Computed values

With r2SCAN meta-GGA, we obtain for vacancy-assisted diffusion of substitutional boron on silicon sites in 4H-carborundum (path: the lowest for long-range travel within one plane, charge -2) (remark: a rival form or path lies close; the pair may not be bound; the supercell may bias an open shell's anisotropy; not checked against measurements) a lowest principal value of the saddle's elastic dipole less the ground state's orientation average (positive if it expands the crystal) of -11.3 eV, a middle principal value of the saddle's elastic dipole less the ground state's orientation average (positive if it expands the crystal) of -0.5 eV and a highest principal value of the saddle's elastic dipole less the ground state's orientation average (positive if it expands the crystal) of 10.4 eV.

Calculations on m-phase HfO2 (P21/c) with a cerium content of 6.25% of all cations (cell and ions relaxed to zero stress, single Hf30Ce2O64 SQS cell) with HSE06 hybrid DFT (remark: not checked against measurements) yield a theoretical band gap (counting any defect levels) of 4.2 eV.

Calculations on an isolated neutral B–Zr atom pair (lowest-energy state found, separate α and β spatial orbitals) with scalar-relativistic r2SCAN yield an expectation value of S² (1.5 Å apart) of 0.75, an expectation value of S² (1.6 Å apart) of 0.76 and an expectation value of S² (1.8 Å apart) of 3.77.

With DD-PBE0 on r2SCAN+rVV10 geometries, we obtain for rutile TiO2 with 2 Al for Ti and 1 O vacancy in 8 formula units (lowest arrangement found, (110) film strained 50% of the way to the lattice of MoO2, space group Cm) (remark: not checked against measurements) a theoretical band gap of 3.8 eV.

With LAK on r2SCAN geometries, we obtain for an O atom (bonded to 3 Ga; 2.97 Å from the defect) at an O vacancy holding one H (charge -1; as H on metal; the missing O was bonded to 1 In, 1 Ga and 1 Zn; nearest metals Zn at 1.8 Å, In at 2.4 Å, Ga at 2.8 Å, In at 2.9 Å and Zn at 3.0 Å) in InGaZnO4 (amorphous, low density, 5.53 g/cm³) (remark: such values missed their lab check; a learned potential made the glass; metals trap two of the electrons, and in HSE06 such forms are almost never as stable as charge +1; includes a lasting rearrangement of the glass) a quadrupole coupling C_Q of ¹⁷O of -4.22 MHz.

With ωB97M-V//ωB97X-D3(BJ), we obtain for the gas-phase dissociation BH2Br⁻ → BHBr⁻ + H (remark: not checked against measurements) a dissociation energy at 0 K of 3.75 eV.

Calculations on the reaction O-H* + HfCp(NMe2)3 → O-Hf(C5H5)(NMe2)2* + HNMe2 (HfCp(NMe2)3 = (cyclopentadienyl)tris(dimethylamido)hafnium) at a full inhibitor layer of benzotriazole (bound by benzotriazole + OH* → C6H4N3* + H2O; 2.1 per nm²), less one molecule per cell, on amorphous SiO2 with 4.1 OH/nm² (1.45 nm² slab cell, gas phase at 10 Pa) with transition-state theory on HSE06-D3(BJ)//r2SCAN+rVV10 (remark: not checked against measurements; from a constrained structure, not a true saddle; one patch of a glass that a learned potential made; the reference layer relaxed to a lower form; the slab has a lower form; with estimated vibrations) yield a log10 of the net rate per site in s⁻¹, ignoring competing reactions (150 °C) of 4.0, a log10 of the net rate per site in s⁻¹, ignoring competing reactions (250 °C) of 2.7 and a log10 of the net rate per site in s⁻¹, ignoring competing reactions (350 °C) of 1.5.

With CCSD(T)//ωB97X-D3(BJ), we obtain for electron-impact dissociative attachment of MoCl3I gas forming MoCl2I and Cl⁻ (remark: not checked against measurements; some of this molecule's thresholds have a large triples correction) a thermochemical threshold energy at 0 K of -0.12 eV.